| Crystal | Space group | Case | Theory | Result |
|---|---|---|---|---|
| Mg5NbRh6 | Cmmm | (010) surface | r2SCAN | surface energy γ 1.56 J/m2 |
| Ti4SiN2 | P63/mmc, no. 194 | - | r2SCAN | volume per atom 12.3 Å³/atom |